DFT results

At the r²SCAN level, Sn6GeSi5 (space group P3m1, No. 156) shows a formation energy per atom of 0.16 eV/atom.
According to HSE06, Ga3Ni7 (space group C2/m, No. 12) has a formation energy per atom of -0.30 eV/atom.
At the rev-vdW-DF2 level, In3GaN3Sb (space group P3m1) shows a formation energy per atom of -0.02 eV/atom.
According to HSE06, MgGaFe6 (space group P4/mmm, No. 123) (remark: doubtful: it relaxed to a cell whose proportions differ from the given one's by over 8%) has a formation energy per atom of 0.03 eV/atom.
At the r²SCAN+D3(BJ) level, In2O (space group R-3m, No. 166) shows a formation energy per atom of -0.78 eV/atom.
According to WC, D03 Fe3Ga (space group Fm-3m) has a formation energy per atom of -0.11 eV/atom.
At the WC level, LiHg2GaSe4 (space group I-4) shows a formation energy per atom of -0.60 eV/atom.
According to r²SCAN+D3(BJ), ordered Al0.6In0.4As0.4Sb0.6 (space group Cm, No. 8) (remark: doubtful: it includes the strain energy of another functional's geometry) has a formation energy per atom of -0.31 eV/atom.
At the PBEsol level, ordered Ta0.5Nb0.5W (space group Fm-3m, No. 225) shows a formation energy per atom of -0.07 eV/atom.
According to PET-OMAD-S (machine-learned potential), AgBGe4N4 (space group P-43m) has a formation energy per atom of 1.41 eV/atom.
At the SevenNet-l3i5 (machine-learned potential) level, Zn5PbS4Te2 (space group R3, No. 146) shows a formation energy per atom of -0.61 eV/atom.
At the r²SCAN level, GaLiNaSbS4 (space group P2/m, No. 10) shows a formation energy per atom of -0.86 eV/atom.